Calculated properties

GGA-PBEsol predicts that NiCu47Ge6 (Pm) has a density of 9.12 g/cm³, an energy above competing phases of 25 meV/atom and a states at Fermi level of 0.30 per eV per atom.
r²SCAN predicts that α-Al2O3 (R-3c, rhombohedral) has a density of 3.98 g/cm³ and a cohesive energy of 6.45 eV/atom. In experiments on it, the density is 3.97 g/cm³ (α, theoretical density) and the cohesive energy is 3052 kJ/mol, or 6.326 eV per atom (α, 0 K, from formation enthalpies).
r²SCAN gives CuMg8Zn6AlTe16 (I-42m, tetragonal) a density of 4.55 g/cm³, an energy above competing phases of 31 meV/atom and a cohesive energy of 2.84 eV/atom.
r²SCAN predicts that TiCo2Be (Fm-3m, cubic) has a density of 6.82 g/cm³, an energy above competing phases of -43 meV/atom, a cohesive energy of 4.83 eV/atom and a states at Fermi level of 0.08 per eV per atom.
r2SCAN+rVV10 predicts that AcCdAsSe (Pmmn, orthorhombic) has a density of 7.15 g/cm³, an energy above competing phases of 20 meV/atom and a cohesive energy of 4.09 eV/atom.
r²SCAN predicts that SrCaAlSbO6 (Pc) has a density of 5.42 g/cm³ and a cohesive energy of 5.48 eV/atom.
r2SCAN+rVV10 predicts that 2H-MoS2 (P63/mmc) has a density of 4.90 g/cm³, an energy above competing phases of -183 meV/atom and a cohesive energy of 5.02 eV/atom. In experiments on MoS2 (P63/mmc), the density is 5060 kg/m³ (hexagonal, 298 K) and the cohesive energy is 5.13 eV per atom (heats of formation).
r2SCAN+rVV10 gives Cu3ScTe3 (Imm2) a density of 6.12 g/cm³, an energy above competing phases of 94 meV/atom and a cohesive energy of 3.91 eV/atom.